DFT results

HSE06 gives a sheet of AlN a calculated band-gap energy of 4.03 eV.

B3PW91 predicts that Ge5Si3 [R3m] (+2.25% uniaxial strain along [0001], other dimensions held) has a calculated band-gap energy of 1.40 eV.

HSE06 gives BaTiO3 [Amm2] (-1.6% biaxial strain in the (001) plane) a calculated band-gap energy of 3.54 eV. Experimentally, BaTiO3 (perovskite) has a band gap of 3.2 eV (approximate, undoped).

PBEsol predicts that lutetium niobate (LuNbO₄) [P4̄m2] has a calculated band-gap energy of 1.38 eV.

revTPSS gives In₄PSb₃ [P4̄3m] (on the lattice of In4As3P) a calculated band-gap energy of 0.29 eV.

HSEsol predicts that Br₆CsNaPb₂ [P4/mmm] has a calculated band-gap energy of 2.16 eV.

HSE06@PBE gives Ga2AlSbAs2 [Cm] (-2% biaxial strain in the (001) plane) a calculated band-gap energy of 1.34 eV.

WC predicts that Al₂CoCu [R3m] (+3% biaxial strain in the (10-10) plane) has a calculated band-gap energy of 0.00 eV.

HSE06@PBE gives hexagonal GaInO₃ a calculated band-gap energy of 3.13 eV. Measurements on GaInO3 (β-Ga2O3 type, C2/m) find a band gap of 3.3 eV (approximate).

PBE0@PBE gives Ge₂O₈SiSn [Pmmm] (-0.75% biaxial strain in the (001) plane) a calculated band-gap energy of 4.11 eV.

HSE06@PBE gives Cd₃PbS₂Se₂ [Pm] (on the lattice of Cd3HgS2Se2) a calculated band-gap energy of 1.33 eV.

PBE gives W2SSe3 [P3m1] a calculated band-gap energy of 0.81 eV.